DFT results

formula & symmetry & functional & DOS(EF) (with SOC) [per eV per atom] \\
\hline
Mg₄Pd₄Pt₅ & I4/m & r²SCAN & 0.51 \\